Calculated properties

Within r2SCAN+rVV10, rhombohedral HgInGa3As4S [R3m] is found to have a rigidity modulus of 34 GPa and a Young's modulus of 88 GPa.
Within r2SCAN+U, orthorhombic Mg2FeO4 [Cmmm] is found to have a rigidity modulus of 93 GPa and a Young's modulus of 228 GPa.
orthorhombic GdVO3 was studied in r2SCAN+U, where its rigidity modulus equals 90 GPa and its Young's modulus equals 234 GPa.
spinel MnCr2O4 was studied in r2SCAN+U+rVV10, where its rigidity modulus equals 70 GPa and its Young's modulus equals 186 GPa.
pyrite-type PtBi2 was studied in r²SCAN, where its rigidity modulus equals 33 GPa and its Young's modulus equals 90 GPa.
Eu-123 (Ba2EuCu3O7) was studied in r²SCAN, where its rigidity modulus equals 64 GPa and its Young's modulus equals 163 GPa.
Within r2SCAN+rVV10, trigonal Bi2SbTe3 [P-3m1] is found to have a rigidity modulus of 20 GPa and a Young's modulus of 50 GPa.
cubic Pd2MnSn [Fm-3m] was studied in r²SCAN, where its rigidity modulus equals 35 GPa and its Young's modulus equals 98 GPa.
monoclinic Sm2Dy3Ge4 [P2_1/c] was studied in r²SCAN, where its rigidity modulus equals 37 GPa and its Young's modulus equals 97 GPa.
Within r²SCAN, Au4Tl2Sb [P-1] is found to have a rigidity modulus of 10 GPa and a Young's modulus of 28 GPa.
Within PBEsol, tetragonal Nd6Zn5 [I4/mmm] is found to have a rigidity modulus of 28 GPa and a Young's modulus of 73 GPa.
Within r2SCAN+rVV10, monoclinic Zn4(P2S6)3 [C2/m] is found to have a rigidity modulus of 9 GPa and a Young's modulus of 24 GPa.
Within r2SCAN+rVV10, rhombohedral CdClF [R-3m] is found to have a rigidity modulus of 14 GPa and a Young's modulus of 36 GPa.
Within r2SCAN+rVV10, monoclinic Zr2Se3S3 [Pm] is found to have a rigidity modulus of 20 GPa and a Young's modulus of 52 GPa.
orthorhombic Li3Ba3Ag2 [Cmcm] was studied in r2SCAN+rVV10, where its rigidity modulus equals 7 GPa and its Young's modulus equals 19 GPa.
Within r²SCAN, orthorhombic Hf3AlO [Cmcm] is found to have a rigidity modulus of 88 GPa and a Young's modulus of 222 GPa.